| formula | functional | distance to the nearest Rh atom (at the easiest hop's saddle) [Å] | height above the clean surface's outermost atom (at the easiest hop's saddle) [Å] | Bader charge (at the easiest hop's saddle) [e] | magnitude of its Hirshfeld spin moment (at the easiest hop's saddle) [μB] |
|---|---|---|---|---|---|
| Mo_1 on Rh(111) | PBEsol | 2.22 | 1.66 | 0.69 | 0.00 |